The (100) surface of CeNi2Ge2 (I4/mmm) (6.1 Å film) was studied in MACE-MPA-0 (machine-learned potential), where its surface energy σ equals 1.31 J m-2.
Ga$_3$In$_2$Sb$_5$(11$\bar{2}$0) surface (R3m, No. 160) (6.7 Å thick) was studied in DFT (PBEsol), where its surface energy σ equals 0.50 J m-2.
α-cadmium sulphate(100) surface (Pmn2$_1$, No. 31) (13.0 Å thick) was studied in r2SCAN+rVV10, where its surface energy σ equals 0.64 J m-2.
Within EAM (force field), Fe$_2$CoPt(010) surface (Immm, No. 71) (6.4 Å thick) is found to have a surface energy σ of 2.33 J m-2.
Within DFT (LDA), the (100) surface of SrAuSi3 (I4mm) (4.4 Å film) (remark: doubtful: it includes the strain energy of another functional's geometry) is found to have a surface energy σ of 1.08 J m-2.
Within PBE+D3(BJ), wurtzite lithium chloride(10$\bar{1}$0) surface (6.8 Å thick) is found to have a surface energy σ of 0.37 J m-2.
Within PBEsol+D3(BJ), the (110) surface of AlSb (aluminum antimonide) (17.6 Å thick) (remark: doubtful: it includes the strain energy of another functional's geometry) is found to have a surface energy σ of 0.84 J m-2.
The (001) surface of low cristobalite (silicon dioxide) (7.0 Å thick) was studied in DFT (PBEsol), where its surface energy σ equals 2.05 J m-2. As measured, SiO2 (amorphous, fused silica) has a mean surface energy of 0.3 J/m² (approximate, solid-vapour).
The (110) surface of VMn (Pm-3m) (10.2 Å film) was studied in DFT (PBE) (remark: doubtful), where its surface energy σ equals 3.14 J m-2.
Ag$_2$BrI(11$\bar{2}$0) surface (R3m, No. 160) (4.5 Å thick) was studied in RPBE+D3 (remark: doubtful: it includes the strain energy of another functional's geometry), where its surface energy σ equals 0.23 J m-2.
Within PET-OMat-S (machine-learned potential), the (001) surface of Ta3N5 (Cmcm) (10.2 Å film) is found to have a surface energy σ of 1.62 J m-2.
The (001) surface of KAgSiO3 (C2/c) (7.5 Å film) was studied in MACE-MPA-0 (machine-learned potential), where its surface energy σ equals 0.14 J m-2.
rocksalt lead(II) sulfide(110) surface (12.5 Å thick) was studied in DFT (PBE) (remark: doubtful: it includes the strain energy of another functional's geometry), where its surface energy σ equals 0.29 J m-2.
Within WC, the (010) surface of GaAlSb2 (Cm) (8.4 Å film) (remark: doubtful: it includes the strain energy of another functional's geometry) is found to have a surface energy σ of 0.56 J m-2.
MoGeSi(110) surface (I4mm, No. 107) (6.9 Å thick) was studied in DFT (PBE) (remark: doubtful: it includes the strain energy of another functional's geometry), where its surface energy σ equals 1.88 J m-2.
Within DFT (PBE), Cs$_2$MoTlF$_6$(110) surface (Fm$\bar{3}$m, No. 225) (13.5 Å thick) is found to have a surface energy σ of 0.18 J m-2.
The (110) surface of rock-salt SrO (Fm-3m) (7.2 Å film) was studied in DFT (r2SCAN) (remark: doubtful: it includes the strain energy of another functional's geometry), where its surface energy σ equals 1.27 J m-2.
ReSTe(001) surface (F$\bar{4}$3m, No. 216) (5.0 Å thick) was studied in PET-OMAD-S+D3(BJ) (machine-learned potential), where its surface energy σ equals 1.03 J m-2.
Within DFT (PBEsol), the (110) surface of CoPd (Pmmm) (8.5 Å film) is found to have a surface energy σ of 1.87 J m-2.
Within MACE-MPA-0 (machine-learned potential), dhcp aluminum(0001) surface (7.0 Å thick) is found to have a surface energy σ of 0.74 J m-2. As measured, Al (Fm-3m) has a mean surface energy of 1.1 J/m² (300 K, approximate).
Within DFT (PBE), YSc$_2$N$_3$(10$\bar{1}$0) surface (P$\bar{3}$m1, No. 164) (5.6 Å thick) (remark: doubtful: it includes the strain energy of another functional's geometry) is found to have a surface energy σ of 3.01 J m-2.
Within PET-OMat-S (machine-learned potential), 1T-lithium titanium disulfide(10$\bar{1}$0) surface (11.7 Å thick) is found to have a surface energy σ of 0.53 J m-2.
h-magnesia(10$\bar{1}$0) surface (12.1 Å thick) was studied in PET-OMAD-S (machine-learned potential), where its surface energy σ equals 1.17 J m-2. As measured, MgO (Fm-3m) has a mean surface energy of 1.2 J/m² (approximate experimental value).
The (101) surface of tetrataenite (NiFe) (12.3 Å thick) was studied in r2SCAN+rVV10 (remark: doubtful: it includes the strain energy of another functional's geometry), where its surface energy σ equals 2.66 J m-2.
Al$_2$CS(11$\bar{2}$0) surface (R3m, No. 160) (10.4 Å thick) was studied in DFT (PBE), where its surface energy σ equals 1.15 J m-2.
Within DFT (PBEsol), the (100) surface of ZrO$_2$ (zirconium dioxide) (P4$_2$/nmc, No. 137) (9.0 Å thick) is found to have a surface energy σ of 1.52 J m-2. As measured, ZrO2 (tetragonal, P42/nmc) has a mean surface energy of 0.9 J/m² (powder, nanostructure, surface enthalpy, nanocrystalline, area from XRD crystallite size, oxide melt solution calorimetry).
Within DFT (PBE), RbTlO(100) surface (P4/nmm, No. 129) (7.6 Å thick) (remark: doubtful: it includes the strain energy of another functional's geometry) is found to have a surface energy σ of 0.14 J m-2.
Within DFT (LDA), K$_2$ClBr(11$\bar{2}$0) surface (R$\bar{3}$m, No. 166) (8.8 Å thick) is found to have a surface energy σ of 0.32 J m-2.
The (111) surface of Ir (iridium) (8.9 Å thick) was studied in MEAM (force field), where its surface energy σ equals 2.84 J m-2.
Within DFT (PBEsol), rocksalt tantalum monocarbide(110) surface (Fm$\bar{3}$m, No. 225) (4.8 Å thick) (remark: doubtful: it includes the strain energy of another functional's geometry) is found to have a surface energy σ of 3.77 J m-2. Experimentally, TaC (phase not stated) has a mean surface energy of 1.29 J/m² (1373 K).
Within DFT (r2SCAN), TaNbRu$_2$(110) surface (P4/mmm, No. 123) (8.7 Å thick) (remark: doubtful: it includes the strain energy of another functional's geometry) is found to have a surface energy σ of 2.57 J m-2.
Within MACE-MPA-0 (machine-learned potential), Co2Si-type dinickel germanide(100) surface (10.3 Å thick) is found to have a surface energy σ of 1.28 J m-2.